{"formula": "gas-phase reaction ZrCl2(NMe2)2 → ZrCl2(NMe2) + NMe2", "xc": "PBE0-D3(BJ)", "remark": "not checked against measurements", "bond dissociation enthalpy at 298 K [kJ/mol]": 359.2, "reaction entropy at 298 K and 1 bar [J/(mol K)]": 180}
{"formula": "CH3/NiSi2(111) (Si-terminated)", "xc": "r²SCAN+rVV10//rev-vdW-DF2", "remark": "the same calculation in rev-vdW-DF2 missed its lab check on binding energies", "harmonic free energy of adsorption at 10 Pa (200 °C) [eV]": -1.45, "harmonic free energy of adsorption at 10 Pa (300 °C) [eV]": -1.21, "harmonic free energy of adsorption at 10 Pa (400 °C) [eV]": -0.98}